Q: What does r2SCAN+rVV10 give for the tetragonal polymorph of Hf0.5Zr0.5O2 (P42/nmc) (clamped to the polar phase's (001) plane at -3% biaxial strain, in its own lowest orientation, one quasi-random Hf16Zr16O64 cell) (remark: this method missed its lab check)?
A: The average low-frequency dielectric constant at constant strain is 44.4, the static relative permittivity perpendicular to the film (constant strain, fourfold axis normal to the film) is 17.1, the smallest principal component of the clamped static dielectric tensor is 17.1, the intermediate principal static κ at fixed strain is 51.1 and the maximum principal static dielectric constant, strain-clamped is 64.8.

Q: What does r2SCAN+rVV10 with PBEsol's Born charges and ε∞ give for a rutile-type TiO2–SiO2 superlattice with (001) interfaces (3 and 3 cation planes in turn, stress-free, space group Amm2, the ideal rutile cell's axes a ≤ b, single domain at 0 K and fixed strain) (remark: this method missed its lab check; the cell is polar, so this may be a frozen ferroelectric's response; undoped rutile TiO2 comes out much too soft)?
A: The Tr(ε_static)/3 is 34.3, the static permittivity ε⊥ perpendicular to the layers is 21.9, the static dielectric constant along a is 40.5, the b-axis static k value is 40.5 and the static k value in the c direction is 21.9.

Task: estimate the r2SCAN+rVV10 with PBEsol's Born charges and ε∞ result for a rutile TiO2 supercell (8 formula units) with 1 Mg substituting for Ti and 2 F for O (lowest arrangement found, stress-free, space group C2/m, the ideal rutile cell's axes a ≤ b, single domain at 0 K and fixed strain) (remark: this method missed its lab check; functionals disagree over twofold along one direction; undoped rutile TiO2 comes out much too soft).
Answer: Tr(ε_static)/3 112, static dielectric constant along a 122, b-axis static k value 122 and static k value in the c direction 92.8

Q: What does r2SCAN give for gallium-doped Hf0.5Zr0.5O2, monoclinic P21/c polymorph, 6.25% cation-site substitution, 1.56% of O sites vacant as compensation (clamped to the polar phase's (001) plane at +1% biaxial strain, in its own lowest orientation, one quasi-random Hf15Zr15Ga2O63 cell) (remark: not checked against measurements)?
A: The average low-frequency dielectric constant at constant strain is 18.5, the εr,⊥ (static, clamped), long axis and twofold axis in the film's plane is 21.1, the ⟨ε∞⟩ is 4.63, the smallest principal component of the clamped static dielectric tensor is 15.6, the intermediate principal static κ at fixed strain is 18.6 and the maximum principal static dielectric constant, strain-clamped is 21.3.

Q: What does r2SCAN give for calcium-doped HfO2 in the polar Pca2_1 phase, Ca on 3.12% of cation sites with compensating V_O on 1.56% of O sites ((001) film at -2% biaxial strain, one quasi-random Hf31CaO63 cell) (remark: not checked against measurements)?
A: The average low-frequency dielectric constant at constant strain is 20.0, the static dielectric constant normal to the film at fixed strain is 21.4, the ⟨ε∞⟩ is 4.66, the εa at fixed strain (static, long axis) is 17.8, the b-axis static k value at fixed strain is 20.6 and the static dielectric tensor component ε33 at fixed strain, with 3 along the polar axis c is 21.4.

Task: estimate the r2SCAN result for polar Pca2₁ HfO2 with cation-site fractions of 6.25% Al and 6.25% Ta ((001) film at -2% biaxial strain, one quasi-random Hf28Al2Ta2O64 cell) (remark: not checked against measurements).
Answer: average low-frequency dielectric constant at constant strain 20.5, static dielectric constant normal to the film at fixed strain 22.0, ⟨ε∞⟩ 4.72, εa at fixed strain (static, long axis) 18.1, b-axis static k value at fixed strain 21.5 and static dielectric tensor component ε33 at fixed strain, with 3 along the polar axis c 22.0

Q: What does r2SCAN give for 6.25 cat.% Y + 3.12 cat.% Ti co-doped tetragonal ZrO2 (P42/nmc) with compensating O vacancies on 1.56% of O sites (stress-free, one quasi-random Zr29Y2TiO63 cell) (remark: the same calculation in r2SCAN+rVV10 missed its lab check)?
A: The average low-frequency dielectric constant at constant strain is 41.0, the smallest principal component of the clamped static dielectric tensor is 21.2, the intermediate principal static κ at fixed strain is 46.9 and the maximum principal static dielectric constant, strain-clamped is 54.7.

Q: What does LDA give for lanthanum-doped ZrO2, monoclinic P21/c polymorph, 6.25% cation-site substitution, 1.56% of O sites vacant as compensation (clamped to the polar phase's (111) plane at 0% biaxial strain, in its own lowest orientation, one quasi-random Zr30La2O63 cell) (remark: not checked against measurements)?
A: The average low-frequency dielectric constant at constant strain is 21.8, the static κ normal to the film at fixed strain, with the long axis about 55° and the 2-fold axis about 55° off the film normal and the normal in the obtuse angle is 23.2, the ⟨ε∞⟩ is 5.50, the smallest principal component of the clamped static dielectric tensor is 20.4, the intermediate principal static κ at fixed strain is 21.4 and the maximum principal static dielectric constant, strain-clamped is 23.8.

Task: estimate the PBEsol result for polar orthorhombic (Pca21) ZrO2 with Ce on 25% of the cation sites (stress-free, one quasi-random Zr24Ce8O64 cell) (remark: the polar phase is strongly distorted).
Answer: average low-frequency dielectric constant at constant strain 41.4, εa at fixed strain (static, long axis) 27.3, b-axis static k value at fixed strain 34.8 and static dielectric tensor component ε33 at fixed strain, with 3 along the polar axis c 62.2

Q: What does PBEsol give for SrHfO3 (perovskite) with vacancy concentrations of 1/8 V_Hf and 2/8 V_O per formula unit (lowest arrangement found, stress-free, space group P1, pseudocubic axes a ≤ b ≤ c, single domain at 0 K and fixed strain) (remark: the same calculation in r2SCAN+rVV10 missed its lab check)?
A: The Tr(ε_static)/3 is 24.2, the static dielectric constant along a is 22.8, the b-axis static k value is 27.0 and the static k value in the c direction is 22.8.

Task: estimate the r2SCAN+rVV10 result for Sc-doped m-Hf0.5Zr0.5O2 (space group P21/c), 6.25 cat.% Sc, with 1.56% compensating and 3.12% uncompensated vacancies on the O sites (stress-free, one quasi-random Hf15Zr15Sc2O61 cell) (remark: not checked against measurements).
Answer: average low-frequency dielectric constant at constant strain 18.3, ⟨ε∞⟩ 5.03, smallest principal component of the clamped static dielectric tensor 15.3, intermediate principal static κ at fixed strain 19.1 and maximum principal static dielectric constant, strain-clamped 20.4

Task: estimate the r2SCAN+rVV10 result for P42/nmc-phase ZrO2 whose cation sites are 3.12% Zn and whose O sites are 1.56% vacant, the vacancies compensating the dopant (clamped to the polar phase's (111) plane at 0% biaxial strain, in its own lowest orientation, one quasi-random Zr31ZnO63 cell) (remark: this method missed its lab check).
Answer: average low-frequency dielectric constant at constant strain 46.7, out-of-plane static permittivity at fixed strain, fourfold axis about 55° from the film normal 45.8, smallest principal component of the clamped static dielectric tensor 19.0, intermediate principal static κ at fixed strain 60.3 and maximum principal static dielectric constant, strain-clamped 60.8